{"formula": "K2AlF5", "sg": "P4/mmm", "xc": "r2SCAN", "r2SCAN-calculated ε_inf": 1.83}
{"formula": "Mg4Nb2O9", "sg": "P-3c1", "xc": "r2SCAN", "r2SCAN-calculated ε_inf": 3.80}
{"formula": "CuMgVO4", "sg": "Cmcm", "xc": "r2SCAN", "r2SCAN-calculated ε_inf": 5.44}
{"formula": "BaTi2O5", "sg": "Pnma", "xc": "r2SCAN", "r2SCAN-calculated ε_inf": 4.37}
{"formula": "Sr2Hf7O16", "sg": "R-3", "xc": "r2SCAN", "r2SCAN-calculated ε_inf": 4.23}
{"formula": "Ca2Ti3O8", "sg": "C2/m", "xc": "r2SCAN", "r2SCAN-calculated ε_inf": 4.44}
{"formula": "Ru2Ge3", "sg": "P-4c2", "xc": "r2SCAN", "r2SCAN-calculated ε_inf": 23.10}
{"formula": "Y3ScO6", "sg": "Ia-3", "xc": "r2SCAN", "r2SCAN-calculated ε_inf": 3.89}
{"formula": "PbAl4O7", "sg": "Pmn21", "xc": "r2SCAN", "r2SCAN-calculated ε_inf": 3.06}
{"formula": "ordered Ga0.5Al0.5Sb", "sg": "R3m", "xc": "r2SCAN", "r2SCAN-calculated ε_inf": 12.50}
{"formula": "InNb3O9", "sg": "P21", "xc": "r2SCAN", "r2SCAN-calculated ε_inf": 5.48}
{"formula": "SmAl3(BO3)4", "sg": "R32", "xc": "r2SCAN", "r2SCAN-calculated ε_inf": 3.11}
{"formula": "stibnite Sb2S3", "xc": "r2SCAN", "r2SCAN-calculated ε_inf": 11.17, "experimental value": "electronic permittivity 7.2 (in the basal plane, 320 K, infrared reflectance)"}
{"formula": "Ag2Ga2TeS3", "sg": "C2", "xc": "r2SCAN", "r2SCAN-calculated ε_inf": 7.09}
{"formula": "Ba2ZnSb2", "sg": "Ibam", "xc": "r2SCAN", "r2SCAN-calculated ε_inf": 10.06}
{"formula": "Li2Si2O5", "sg": "Ccc2", "xc": "r2SCAN", "r2SCAN-calculated ε_inf": 2.41}